Computed values

At the harmonic transition-state theory on optB88-vdW//rev-vdW-DF2 level, the decomposition of SiH$_{3}$Cl* to SiH$_{2}$Cl* + H* over silicon-terminated tetragonal MoSi$_{2}$(112) with preadsorbed fluorine (16.9 atoms/nm²) (lateral cell area: 1.24 nm²) (remark: the same calculation in rev-vdW-DF2 missed its lab check on clean surfaces' barriers; the surface itself rearranges; the layer rearranges into a higher form than its reference, and a lower one may exist; the layer has a lower arrangement that the search missed; may include a further rebuilding of the surface) shows a log10 of the backward rate constant in s⁻¹ (300 °C, per site at unit coverages) of 5.4. According to DFT-PBEsol, wurtzite AlN with Ca on 16.7% of the cation sites and Zr on 16.7% of the cation sites ((0001) film at -1% biaxial strain, one quasi-random Al32Ca8Zr8N48 cell, uniform polarization reversal through the layered hexagonal structure) (remark: the same calculation in r2SCAN+rVV10 missed its lab check; real films switch at far lower fields) has an intrinsic coercive field from the path's steepest slope (forward) of 28.1 MV/cm and an intrinsic coercive field from the path's steepest slope (backward) of 28.4 MV/cm. According to ωB97M-V/SMD//B3LYP-D4 with no outer waters, aqueous [Zr(H2PO4)2(H2O)6]²⁺ (square antiprismatic, singlet, ligand bound by 2 phosphoryl O, protonated at phosphoryl O ×4; ligand, in any protonation state: phosphate) has a lowest Wiberg bond order from Zr to the ligand's phosphoryl O of 0.62, a highest Wiberg bond order from Zr to the ligand's phosphoryl O of 0.68, a lowest Wiberg bond order from Zr to water of 0.33 and a highest Wiberg bond order from Zr to water of 0.40. At the DFT-r2SCAN level, a Mn atom occupying a Mo lattice site in orthorhombic dimolybdenum carbide (Mo$_{2}$C) in Pbcn, no. 60 (chemical-potential range limited by precipitation of the pure elements or by vacancies forming spontaneously, without other compounds as competing phases) (remark: not checked against measurements) shows a solution energy (Mo-rich, Mn from bulk Mn) of 0.26 eV and a solution energy (C-rich, Mn from bulk Mn) of 0.00 eV. At the RPBE//r²SCAN+rVV10 level, the reaction O-Si(OEt)3* + H2O → O-Si(OH)(OEt)2* + EtOH (co-reactant's ligand exchange; following O-H* + Si(OEt)4 → O-Si(OEt)3* + EtOH; the grafted Si is bonded to two O of the surface) on hydroxylated (-111) surface of monoclinic HfO$_{2}$, bearing 2.3 terminal and 2.3 bridging OH groups per square nanometre (lateral cell area of 1.31 nm²) (remark: r2SCAN+rVV10 missed its lab check on barriers; a higher saddle may lie on the way; other bonds change too; the barrier may be largely the molecule's release from another site) shows a reverse barrier (from the adsorbed products) of 0.69 eV. According to DFT-r2SCAN, an H atom (of a hydroxyl; nearest O at 0.979 and 1.98 Å; its O has In at 2.16 Å (which has 5 O), In at 2.36 Å (7 O), In at 2.47 Å (6 O)) at interstitial H (charge +1; as a hydroxyl; nearest metals In at 2.7 Å, In at 2.7 Å, In at 2.8 Å, In at 2.9 Å and In at 3.0 Å) in amorphous ternary oxide containing indium and gallium in a mole ratio of 3 to 1 (remark: such values missed their lab check, which had only other elements; a learned potential made the glass; includes a lasting rearrangement of the glass) has a quadrupole coupling C_Q of ²H of 0.252 MHz and a field-gradient asymmetry η of 0.05. At the TASK level, substitutional N on an O site near the amorphous SiO$_{2}$/amorphous InGaZnO$_{4}$ interface (3.0 Å deep in a-InGaZnO$_{4}$, measured from interface 1) (remark: one site in one model; includes a wider rearrangement of the stack; an unsure charge correction; the same calculation in HSE06 missed its lab check) shows a transition level above valence band of amorphous InGaZnO4 (+5/-1) of 1.40 eV. At the r²SCAN molecular dynamics level, one impact of a neutral 25 eV Ar atom on (2×1)-reconstructed germanium (100) surface with one chlorine atom bonded to each dimer atom (normal incidence, aimed 0.1 Å from the highest Ge atom, on a line passing 0.70 Å from an Cl 2.0 Å above the top and 0.10 Å from an Ge at the top, slab at 0 K) (remark: not checked against measurements; one trajectory, not a mean) shows a kinetic energy of the reflected Ar of 0.31 eV, a share of its energy that the reflected Ar keeps of 1.2 %, an exit angle of the reflected Ar (from the normal) of 17 degrees and a scattering angle of the reflected Ar (from its incident direction) of 163 degrees. At the RPBE//r²SCAN+rVV10 level, a neutral S atom on Si's site in unpassivated, adsorbate-free Si(001) surface, 2×1 (lateral cell area of 2.36 nm²) (remark: r2SCAN+rVV10 missed its lab check; its electronic state is in doubt; the reference's carrier lies at the surface, so it depends on that one's depth) shows a segregation energy from the ninth atomic layer to the third atomic layer (under a dimer row) (negative if favourable) of -0.99 eV and a segregation energy from the ninth atomic layer to the fourth atomic layer (between the dimer rows) (negative if favourable) of -0.23 eV. At the PBE0-D3(BJ)/SMD//B3LYP-D4 level, aqueous-phase oxidation by H$_{2}$O$_{2}$ of the Si-H bond in silicon modeled as a SiH(SiH$_{3}$)$_{2}$-H cluster (with 2 extra water molecules treated explicitly, 1 mol L⁻¹ etchant, oxidation via a multistep mechanism) (remark: this method missed its lab check) shows a Gibbs energy of the reactant complex relative to the separated reactants (25 °C) of 28.2 kJ/mol, a Gibbs energy of the first transition state relative to the separated reactants (Si-O forms, 25 °C) of 120.0 kJ/mol, a Gibbs energy of the intermediate relative to the separated reactants (adduct, 25 °C) of 111.9 kJ/mol, a Gibbs energy of the second transition state relative to the separated reactants (H-O forms, Si-H breaks and O-O breaks, 25 °C) of 131.2 kJ/mol and a Gibbs energy of the product complex relative to the separated reactants (25 °C) of -388.1 kJ/mol. At the LAK on r²SCAN geometries level, AlAs (F-43m) with Be on 3.12% of the Al sites (6.8×10²⁰ cm⁻³) (periodic array of neutral dopants, at the undoped r2SCAN lattice, no spin-orbit coupling) (remark: not checked against measurements) shows a number of free holes per dopant of 1. According to r²SCAN+rVV10, the band of the Si-Cl stretch of Cl bonded to Si (mixed with the antisymmetric Si-C stretch of C bonded to four Si; 2 modes per cell) at the reacting site after the step SiH2Cl2(g) → SiH2Cl* + Cl* (at the two atoms of one dimer (bare Si and bare C)) on otherwise H-covered Si(001)-2×1 (2.4 nm² cell) (remark: not checked against measurements; the product may have lower forms; less sure, as it couples to atoms that were held) has an infrared intensity (per cell, field normal to the surface) of 17 km/mol. According to rev-vdW-DF2//r²SCAN+rVV10, the reaction CH3* + H* → CH4(g) (recombinative desorption) at two neighbouring rebonded atoms at a step's foot (Ge-CH3 and Ge-H) on (001)-oriented silicon with an otherwise bare 2×1 surface and rebonded SB step edges (lateral cell area of 4.73 nm²) (remark: not checked against measurements; a structure isn't fully relaxed; its electronic state is in doubt; other bonds change too; the steps were kept buckled, though a level form with spins is lower in some methods) has a reaction energy (to the separated products) of 0.80 eV and a desorption energy of the gaseous product of 0.01 eV. At the DFT-HSE06 level, a Nb atom occupying an Al lattice site in rhombohedral lanthanum aluminate shows a highest stable charge of 2 e and a lowest stable charge of -1 e. At the ωB97X-D3(BJ) level, gaseous AsMe2(OSiMe3) (name: dimethyl(trimethylsiloxy)arsine) shows a Hirshfeld charge on the As atom of 0.28 e, a Hirshfeld charge on each methyl ligand of -0.04 e and a Hirshfeld charge on the trimethylsiloxo ligand of -0.21 e. At the DFT-PBEsol level, the band of the antisymmetric C-H stretch of CH2 bonded to C and Ru (2 modes per cell) at the reacting site after the step O-H* + Ru(EtCp)(dmpd) → O-Ru(dmpd)* + EtCpH (dmpd = 2,4-dimethylpentadienyl) on low-cristobalite SiO$_{2}$(101) (single-silanol coverage: 4.9 nm⁻²) (A$_{cell}$ = 1.6 nm²) (remark: not checked against measurements; the product may have lower forms; rough, from few k-points) shows an infrared intensity (per cell, summed over both in-plane directions) of 17 km/mol. According to PBEsol ΔSCF on r²SCAN+rVV10 geometries, a surface Si atom (bonded to 4 N, and to N of the adsorbate; 1.4 Å below the adsorbate-free surface's top heavy atom) beside intact adsorbed Hf(NMe2)4 on a-Si$_{3}$N$_{4}$ with 4.3 F/nm² and 4.3 NH/nm² (coverage 0.86 × 10¹⁴ cm⁻²) (remark: its lab check passed, but had no case like this; one small patch, and a learned potential made the glass; the surface is metastable, as it has a lower form) has a core-level Si 2p3/2 binding energy (from the vacuum level of the adsorbate-free surface, calibrated to one measured line) of 106.94 eV and a core-level Si 2p3/2 binding-energy shift (relative to the substrate's own line) of 0.08 eV. According to DFT-r2SCAN, an Al atom occupying a Si lattice site complexed with a B atom occupying a Si lattice site in tetragonal hafnium silicate (HfSiO$_{4}$) in I4$_{1}$/amd, no. 141 (global-minimum configuration found for each charge state) (remark: the pair may not be bound; not checked against measurements) has a relaxation volume (charge -2, Fermi level at the valence band top) of -0.6 Å³, a relaxation volume (charge -2, Fermi level at the conduction band bottom) of -8.6 Å³, a slope of the formation energy with tensile biaxial strain in the (001) plane (charge -2, Fermi level at the valence band top) of 42 meV/%, a slope of the formation energy with tensile strain under uniaxial stress along [100] (charge -2, Fermi level at the valence band top, minimum over orientations) of 19 meV/% and a slope of the formation energy with tensile strain under uniaxial stress along [100] (charge -2, Fermi level at the valence band top, maximum over orientations) of 21 meV/%. According to HSE06 ΔSCF on r²SCAN geometries, a Ca atom occupying an Al lattice site complexed with a Ga atom occupying an Al lattice site in alpha-alumina in R-3c, no. 167 (charge -1, atom: O with 2 Al at 1.80 to 1.90 Å, 1 Ga at 1.88 Å and 1 Ca at 2.28 Å, 1.9 Å from the defect) (remark: such values missed their lab check) has a core-level O 1s binding-energy shift (relative to the perfect crystal) of -0.89 eV. According to HSE06 ΔSCF on r²SCAN geometries, a Zn atom (neighbours O at 1.91, 1.98, 2.00 and 2.10 Å; nearest metal In at 3.00 Å) in amorphous In-Ga-Zn-O (In:Ga:Zn = 10:1:1) (defect-free, melt-quenched sample 7) (remark: not checked against measurements; a learned potential made the glass) has a core-level Zn 2p binding-energy shift (relative to its element's mean in the defect-free film) of 0.04 eV. According to DD-PBE0, interstitial H in amorphous In-Ge oxide (In:Ge = 5:1) (155-atom sample no. 5, Fermi level at the conduction band minimum, against ½H2) (remark: a learned potential made the glass; not checked against measurements) has a formation energy at the most stable site (charge +1) of -1.13 eV and a formation energy at the most stable site (charge -1, counting only the hydride at -1) of 0.54 eV. Experimentally, ZnS (phase not stated) has a defect level above the valence band of 150 meV (for Li, acceptor). At the r²SCAN with HSE06 band edges + a polaron self-interaction correction level, a Li atom occupying a Zn lattice site in zincblende zinc sulfide in F-43m, no. 216 (remark: may be too deep; the host's gap may be too narrow; this method missed its lab check) shows a transition level above valence band (0/-1) of 0.21 eV and a transition level below conduction band (0/-1) of 3.17 eV. At the r²SCAN+rVV10//rev-vdW-DF2 level, Ir(MeCp)(cod) adsorbed on Ir(211) precovered with 5.5 H per nm² (1.82 nm² cell, cod: 1,5-cyclooctadiene) (remark: the same calculation in rev-vdW-DF2 missed its lab check on clean surfaces; an adsorbate's ring lies on the surface, and has nearly left its metal; it binds differently on the clean surface) shows a change in adsorption energy from the clean surface (positive if weaker) of 1.36 eV. According to r²SCAN+rVV10, silver (111) surface, bare before adsorption, with 10.4 × 10¹⁴ H atoms/cm² adsorbed (A = 0.86 nm² per surface cell) has a mean Bader charge (added H bonded to 3 Ag, in an fcc hollow) of -0.22 e and a mean H-Ag bond length (added H bonded to 3 Ag, in an fcc hollow) of 1.883 Å. At the r²SCAN+rVV10 level, a surface Mo atom (bonded to 10 Mo, and to 2 O of the adsorbate; 0.2 Å above the adsorbate-free surface's top heavy atom) beside intact adsorbed 2,2,6,6-tetramethyl-3,5-heptanedione (enol) on bare Mo(110) surface (coverage 0.65 × 10¹⁴ cm⁻²) shows a shortest bond length Mo-Mo of 2.68 Å, a longest bond length Mo-Mo of 3.21 Å, a shortest bond length Mo-O (to the adsorbate) of 2.16 Å and a longest bond length Mo-O (to the adsorbate) of 2.29 Å. At the RPBE//rev-vdW-DF2 level, the dissociation of adsorbed H$_{2}$O into OH* and H* on Ru(10-15) carrying 0.6 p-cymene per nm² (1.69 nm² cell, cymene: p-cymene) (remark: the search may have missed a lower arrangement of the layer; any barrier to entering the layer is left out) shows an energy of the transition state relative to the gas-phase reactant of 0.62 eV. At the LAK on r²SCAN geometries level, a Zn atom (with a share of the trapped electrons; neighbours O at 1.94, 2.04 and 2.21 Å; nearest metal Ga at 2.51 Å; 1.56 Å from the defect) at an O vacancy (charge 0; the missing O was bonded to 1 Ga and 3 Zn; nearest metals Zn at 1.6 Å, Ga at 1.7 Å, Zn at 2.3 Å, Zn at 2.5 Å and In at 3.2 Å) in amorphous In-Ga-Zn oxide (In:Ga:Zn = 3:2:1) (remark: such values missed their lab check; a learned potential made the glass; the sign means little, as η is near 1) shows a quadrupole coupling C_Q of ⁶⁷Zn of 21.5 MHz and a field-gradient asymmetry η of 0.89. At the r²SCAN on HSE06 geometries level, a Hf atom occupying an Al lattice site complexed with a missing N atom in aluminum nitride (AlN) (charge +1, spin 1/2, about Cs symmetry, nucleus: N with 4 Al at 1.87 to 1.90 Å, 3.61 Å from the atom with the most spin, mean of 2 alike) shows a quadrupole coupling eQVzz/h of ¹⁴N of -0.13 MHz and a net spin on the atom (in its Voronoi cell) of 0.062 electrons. At the r²SCAN with HSE06 band edges level, a Br atom occupying an O lattice site in magnesium aluminate spinel (remark: the carriers may be the host's own; a charge may not be stable; the host's gap may be too narrow; this method missed its lab check) shows a transition level above valence band (+2/+1) of 0.54 eV and a transition level below conduction band (+2/+1) of 6.64 eV. At the DFT (LDA) level, Mg/W-codoped Hf$_{0.5}$Zr$_{0.5}$O$_{2}$ in the antipolar Pbca phase, 6.25 cation% Mg and 6.25 cation% W (stress-free, Hf$_{14}$Zr$_{14}$Mg$_{2}$W$_{2}$O$_{64}$ SQS supercell, one configuration) (remark: not checked against measurements) shows an energy relative to the polar Pca21 phase of -10.9 meV per formula unit. According to HSE06 (relaxed in HSE06) + transition-state theory with r²SCAN prefactors, H_i in a-In-W-Zn-O (In:W:Zn = 3:1:2) (155-atom cell, configuration 5) (remark: a learned potential made the glass; the activation energy is too high, to judge by measurements on In-Ga-Zn oxides) has a log10 of the defect's diffusivity in cm²/s (at 100 °C, Fermi level at the conduction band minimum, with trapping at charge -1) of -29.8, a log10 of the defect's diffusivity in cm²/s (at 200 °C, Fermi level at the conduction band minimum, with trapping at charge -1) of -23.8, a log10 of the defect's diffusivity in cm²/s (at 300 °C, Fermi level at the conduction band minimum, with trapping at charge -1) of -19.9 and a log10 of the defect's diffusivity in cm²/s (at 400 °C, Fermi level at the conduction band minimum, with trapping at charge -1) of -17.2. At the r²SCAN-D4//ωB97X-D3(BJ) level, an intermediate of the gas-phase protolysis IrCl3 + N2H4 → Ir(NH2NH)Cl2 + HCl (triplet, whose only reacting bonds are the old H-N and the new Ir-N) (remark: not checked against measurements; strong spin-orbit coupling is left out) shows an enthalpy at 298 K relative to the separated reactants of -78.0 kJ/mol.